{"compound": "monoclinic Ti2RuFeO6", "space_group": "Cm, no. 8", "method": "r2SCAN meta-GGA", "mean atomic volume [Å³/atom]": 14}
{"compound": "orthorhombic Ta3B4", "space_group": "Immm, no. 71", "system": "+0.75% uniaxial strain along [001]", "method": "DFT (PBEsol)", "calculated band gap [eV]": 0.0}
{"compound": "trigonal Ti2ZrSe5Te", "space_group": "P3m1, no. 156", "method": "rMS-RPBEl", "calculated band gap [eV]": 0.0}
{"compound": "antifluorite K2SnCl6", "system": "+1% biaxial strain in the (001) plane", "method": "DFT-LDA", "elastic strain energy [meV/atom]": 0.453, "average in-plane stress (tensile positive) [GPa]": 0.280}
{"compound": "trigonal Hf2Ta3N4", "space_group": "P-3m1, no. 164", "method": "TPSS", "mean atomic volume [Å³/atom]": 12}
{"compound": "γ-Ni2SiO4", "system": "+3% biaxial strain in the (001) plane, other dimensions held", "method": "rigid-ion Morse (force field)", "elastic strain energy [meV/atom]": 21.89, "average in-plane stress (tensile positive) [GPa]": 11.23}
{"compound": "cubic In2CaGe", "space_group": "Fm-3m, no. 225", "method": "r2SCAN meta-GGA", "ΔHf [eV per atom]": -0.1}
{"compound": "trigonal Yb6O6SeS2", "space_group": "P-31m, no. 162", "method": "HSE06 hybrid DFT", "remark": "4f levels left out", "calculated band gap [eV]": 3.7}
{"compound": "rhombohedral BeZn4S5", "space_group": "R3m, no. 160", "method": "DFT (PBEsol)", "ΔHf [eV per atom]": -0.8}
{"compound": "rhombohedral HgIn4Sb4Se", "space_group": "R3m, no. 160", "system": "+1.6% uniaxial strain along [11-20]", "method": "SOGGA", "mean atomic volume [Å³/atom]": 33}
{"compound": "monoclinic Sn2Pt2S3Se5", "space_group": "Pm, no. 6", "system": "on the lattice of Ti2Pt2S3Se5", "method": "r2SCAN+rVV10", "mean nearest-neighbour distance [Å]": 2.509, "mean distance d_avg of the 6 nearest atoms from the Sn site [Å]": 2.621}
{"compound": "tetragonal CrAg2", "space_group": "I4/mmm, no. 139", "method": "BLYP", "DOS within ~0.4 eV of EF [states/eV per atom]": 0.457, "highest spin moment of any atom [μ_B]": 3.837}